crystal	functional	remark	gate dielectric density [g/cm3]	relative permittivity of the insulating film at optical frequencies
GaN with a Pr0.6Al0.4O1.5 overlayer	r2SCAN	a learned potential made the glass	5.24	3.57